Compound & Space group & System & Method & Result \\
\hline
CsKMg2Sb2 & P4mm & neutral Cs-on-K antisite, 24-atom cell, from the pure elements & PET-OMat-S (machine-learned potential) & E$_{f}$ -0.03 eV \\
TiRu3P2 & Pmc21 & (010) surface, 6.8 Å film & r²SCAN & surface energy 2.33 J/m2 \\
BaCaIrZn$_{6}$ & P3m1, No. 156 & - & r2SCAN+SOC & average volume per atom 19.8 Å3/atom \\
ZrPdIn$_{2}$ & - & slab cut parallel to the (001) plane, thickness ≈ 10 Å, indices referred to the ordered cell & MVS & D(E) averaged from about 0.2 eV below to about 0.2 eV above E$_{F}$ 0.584 states/eV per atom \\
Co$_{2}$Pd$_{5}$Ni$_{5}$ & C2/m, No. 12 & - & r²SCAN & D(E) averaged from about 0.4 eV below to about 0.4 eV above E$_{F}$ 0.986 states/eV per atom; spin polarization near the Fermi level -72.73 %; maximum local spin moment 2.097 μB \\
Zr$_{4}$C$_{3}$P(11-20) surface & R-3m, No. 166 & t$_{film}$ = 5.1 Å & r²SCAN & surface energy 2.90 J/m2 \\
Hf$_{2}$VC$_{3}$(001) surface & I4/mmm, No. 139 & t$_{film}$ = 13.3 Å & PBEsol+DMFT & largest paramagnetic-state d-shell local moment at long times 0.164 μB; largest instantaneous d-electron local moment 1.735 μB; ratio of the quasiparticle effective mass to the band mass 1.145 \\
ScHf2Si2 & P4/mbm & (100) surface, 10.5 Å film & r²SCAN & mean nearest-neighbour distance 2.595 Å; z$_{max}$ − z$_{min}$ of the slab's atomic positions 9.117 Å; minimum atomic pair distance r$_{min}$ 2.380 Å \\